Computed values

We ran PBEsol on HSE06 geometries on a complex of a monovacancy and a substitutional In impurity in Si (elemental silicon) (charge 0, spin 1/2, about C2h symmetry, nucleus: Si with 4 Si at 2.35 to 2.36 Å, 3.91 Å from the atom with the most spin, mean of 4 alike) (remark: sensitive to the k-mesh; the isotropic part lacks core polarization) and found that its ²⁹Si isotropic hf coupling (Axx + Ayy + Azz)/3 is -6.31 MHz and its anisotropic ²⁹Si hyperfine constant b (A∥ = a + 2b) is -2.51 MHz. We ran DD-PBE0 on HSE06 geometries on a complex of the H interstitial and substitutional Cl on the C site in 4H-carborundum (P6_3mc, #186) (4H polytype, charge +1, spin 1/2, on the quasi-cubic site of C, about C1 symmetry, nucleus: Si with 3 C at 1.83 Å, 1 Cl at 2.51 Å and 2 Si at 2.61 to 2.62 Å, with the most spin) (remark: the isotropic part lacks core polarization) and found that its ²⁹Si isotropic hf coupling (Axx + Ayy + Azz)/3 is -122 MHz and its anisotropic ²⁹Si hyperfine constant b (A∥ = a + 2b) is -48.1 MHz.